## monoclinic ZrO2, N(O)–Ta(Zr), q = -1, 4-coordinate O site, point group C1
RPBE at r2SCAN's lattice results
length of the defect's N-Ta bond: 2.063 Å